## tetragonal Rb₂CdGeTe₄ (space group I4̄2m)
WC results
remark: doubtful: it includes the strain energy of another functional's geometry
heat of formation: -0.55 eV per atom